## Mo3TiSe6Te2 (Imm2, #44), P = 2 GPa
vdW-DF-cx results
density of states N(E) averaged over approximately E_F ± 0.4 eV: 0.423 states/eV per atom

## ZrHf4SSe9 (P3m1, #156)
rev-vdW-DF2 results
remark: doubtful: it includes the strain energy of another functional's geometry
formation enthalpy: -1.4 eV per atom

## Nb2VNi intermetallic (Ama2, #40), -1.6% [010] uniaxial strain
PET-MAD-S 1.6 (machine-learned potential) results
volume per atom: 15 Å³ per atom

## YBO3 (R-3c)
r²SCAN results
hole effective mass m_h* harmonically averaged over directions: 1.710 m₀
median of the energy distribution of optical transitions: 11.12 eV

## ordered ScSi0.25Ge0.75 (P-1, #2), P-1-type order, 50% pairs of dissimilar atoms
GGA-PBEsol results
density of states N(E) averaged over approximately E_F ± 0.4 eV: 0.515 states/eV per atom
total energy with respect to the Cm-ordered phase: -0.445 meV/atom

## iridium gallium germanide (Ir3GaGe2) (P6/mmm, #191)
BLYP results
calculated band-gap energy: 0.0 eV

## Co3Pd2Ni3 intermetallic (P3m1, #156)
EAM (force field) results
bulk modulus: 159 GPa

## Mn2BaNP (Cmcm, #63)
HSE results
remark: not the ground state; doubtful: the result may owe much to the strain of another method's geometry
largest local spin magnetic moment μ_spin: 3.221 μ_B

## beryllium cadmium mercury selenide (BeCdHgSe3) (Cm, #8)
DFT-LDA results
CBM effective mass: 0.06 m₀

## MnPtNi2 intermetallic (P4/mmm, #123)
GGA-PBEsol results
formation enthalpy: -0.2 eV per atom

## wurtzite CdTe (P63mc), +1.6% biaxial strain in the (10-10) plane, other dimensions held
r²SCAN results
mean distance to the closest neighbouring atom: 2.864 Å
distance from cadmium to the closest atom in its first coordination shell: 2.864 Å
longest center-to-vertex distance in the Cd coordination polyhedron: 2.880 Å

## Mn3Pd5 intermetallic (P4/mmm, #123), FM
GGA-PBEsol results
net spin moment: 1.7 μB per atom

## β-W-type InNb3, ε_biax = -2% in the (001) plane
PET-OMAD-S (machine-learned potential) results
strain energy: 10.10 meV/atom
mean in-plane stress (negative in compression): -4.691 GPa

## hafnium cobalt nickel silicide (HfCoNiSi2) (Cccm, #66), biaxially strained by +2.4% in the (001) plane, cell otherwise fixed
AM05 results
calculated band-gap energy: 0.0 eV

## θ-CuAl2, ε_biax = -2.4% in the (100) plane
r²SCAN results
c-axis length: 4.697 Å
ρ: 4.654 g/cm^3
mean distance to the closest neighbouring atom: 2.471 Å
distance from copper to the closest atom in its first coordination shell: 2.349 Å
longest center-to-vertex distance in the Cu coordination polyhedron: 2.545 Å
out-of-plane strain ε_⊥ for the (100) orientation: 1.884 %
experimental value: unstrained CuAl2 (I4/mcm): density = 4.35 g/cm³; unstrained CuAl2 (CuAl2 type (tI12), I4/mcm): a = 6.063, c = 4.872 Å

## Ta2PtSi2 (Immm)
PET-OMat-S (machine-learned potential) results
remark: without LO-TO splitting
highest-frequency Γ mode without LO–TO splitting: 513 cm-1